First-principles data

## amorphous In-Ga-Zn oxide (In:Ga:Zn = 1:1:4), Zn atom (bonded to 4 O; 3.84 Å from the defect) at an O vacancy holding one H (charge +1; as H on metal; the missing O was bonded to 1 In, 1 Ga and 1 Zn; nearest metals In at 1.8 Å, Zn at 2.5 Å, Ga at 2.6 Å, In at 3.2 Å and Zn at 3.4 Å)
r2SCAN results
remark: not checked against measurements; a learned potential made the glass; without the cell's charged background, about 0.2 eV higher per unit of positive charge; with the core hole its sign may differ
Zn 1s XPS binding energy shift (initial-state approximation) referenced to the mean of all Zn sites in the defect-free film: -0.13 eV
initial-state contribution to the Zn 1s binding energy shift, referenced to the same atom with no defect present: -0.24 eV

## 1T-titanium ditelluride, relaxed using the r2SCAN functional
r2SCAN + Boltzmann transport with a constant mean free path results
remark: not checked against measurements; without dispersion, so weakly bound layers or chains may lie too far apart; the lattice has imaginary phonons at 295 K in one or more functionals
three-axis average of the transverse orbital MR at a field-mean free path product of 100 T nm: 1.4 %
three-axis average of the transverse orbital MR at a field-mean free path product of 1000 T nm: 50 %
orbital LMR at B × MFP = 100 T nm (mean of three axes): 0.53 %
orbital LMR at B × MFP = 1000 T nm (mean of three axes): 13 %

## bare Co(0001), H2O adsorbed on a full inhibitor layer of aniline (bound by aniline → C6H6N* + ½ H2; 2.0 per nm²), 1.47 nm² cell
r2SCAN+rVV10 results
remark: includes a rearrangement of the surface
adsorption-induced dipole moment per cell, positive if its positive end points away from the surface: -0.22 e Å
ΔWF upon adsorption: 0.28 eV
adsorption-energy ZPE correction: 0.10 eV
entropy change upon adsorption within the harmonic approximation, T = 250 °C, p = 1 bar: -133 J/(mol K)

## underdense amorphous InGaZnO4 of density 4.75 g/cm³, O atom (bonded to 2 In and 1 Ga; 3.14 Å from the defect) at an O vacancy holding one H (charge +1; as H on metal; the missing O was bonded to 1 In, 1 Ga and 1 Zn; nearest metals Zn at 1.8 Å, Ga at 2.2 Å, In at 2.2 Å, Ga at 3.2 Å and Zn at 3.7 Å)
r2SCAN results
remark: such values missed their lab check; a learned potential made the glass; the sign means little, as η is near 1
¹⁷O C_Q: 4.95 MHz
η (EFG): 0.98

## O vacancy with added F near the amorphous SiO2/amorphous InGaZnO4 interface, 0.3 Å from interface 1 on the amorphous SiO2 side
r2SCAN results
remark: one site in one model; a nearby site is lower; a lower state of another sort isn't counted; not checked against measurements
energy required to remove the F atom to a free atom, with the Fermi level at the VBM of amorphous InGaZnO4: 4.82 eV
detachment energy of fluorine as a free atom when the Fermi level lies at midgap of amorphous InGaZnO4: 5.57 eV
energy required to remove the F atom to a free atom, with the Fermi level at the CBM of amorphous InGaZnO4: 6.33 eV

## clean (100)-oriented TiN surface, reaction SiMe2(tBu)(NMe2) → SiMe2(tBu)* + NMe2* (SiMe2(tBu)(NMe2) = (tert-butyl)(dimethylamino)dimethylsilane), 1.16 nm² supercell
RPBE//r2SCAN+rVV10 results
remark: r2SCAN+rVV10 missed its lab check on barriers
E_a from the adsorbed state: 1.76 eV
saddle-point energy relative to the isolated reactants: 2.57 eV

## amorphous In-Ga-Zn oxide (In:Ga:Zn = 2:1:3), H atom (neighbours Zn at 1.55 Å (which has 2 O), Zn at 2.04 Å (4 O); nearest O at 2.74 and 2.79 Å) at an O vacancy holding two H (charge 0; as two H on metals; the missing O was bonded to 1 In and 2 Zn; nearest metals Zn at 2.2 Å, In at 2.2 Å, Zn at 2.4 Å, In at 2.9 Å and Zn at 3.2 Å)
HSE06 on r2SCAN geometries results
remark: such values missed their lab check, which had only other elements; a learned potential made the glass
²H QCC (C_Q): 0.076 MHz
η (EFG): 0.19

## decomposition of adsorbed CHCHCCCHC to adsorbed CHCHC and adsorbed CCHC on the Ir(211) surface
r2SCAN+rVV10//rev-vdW-DF2 results
remark: not checked against measurements
reaction energy at infinite separation of the adsorbed species: -0.62 eV

## CuAl (space group C2/m), substitutional F (F_Al) in the off-centre configuration, Al(4i) site with d_NN = 2.43 Å (to Cu), cell angle β = 125°
PBEsol results
remark: not checked against measurements
E_f − E_f,min for F sites, Cu-rich limit bounded by zero native defect formation energy: 0.85 eV
E_f − E_f,min for F sites, Al-rich limit bounded by zero native defect formation energy: 1.78 eV
formation energy above that of the most favorable F site, for chemical potentials at the middle of their allowed range: 1.31 eV

## F on O's site in amorphous In-Zn oxide (In:Zn = 1:1), at an O site originally bonded to Zn at 1.93 Å, Zn at 1.95 Å, In at 2.05 Å, Zn at 2.18 Å
r2SCAN results
remark: a learned potential made the glass; not checked against measurements; one site in one model
ΔE_rxn of O vacancy filling (½F2 reference, charge 0 → +1, E_F = E_C, negative when favored): -4.56 eV
ΔE_rxn of O vacancy filling (½F2 reference, charge +2 → +1, E_F = E_C, negative when favored): -3.81 eV

## gaseous CrBr⁻, septet, anion of: chromium monobromide
r2SCAN-D4//ωB97X-D3(BJ) results
remark: the quintet is spin-contaminated, so the true gap may differ much; a ground state's spin is unsure
spin-state electronic energy gap (quintet minus septet): 0.44 eV

## amorphous Ga-Zn oxide (Ga:Zn = 1:5), O atom (bonded to 1 Ga and 2 Zn; 3.10 Å from the defect) at an O vacancy holding one H (charge +1; as H on metal; the missing O was bonded to 1 Ga and 2 Zn; nearest metals Ga at 1.9 Å, Zn at 2.0 Å, Zn at 2.6 Å, Zn at 2.8 Å and Zn at 2.9 Å)
HSE06 on r2SCAN geometries results
remark: such values missed their lab check; a learned potential made the glass; includes a lasting rearrangement of the glass; the sign means little, as η is near 1
¹⁷O C_Q: -3.99 MHz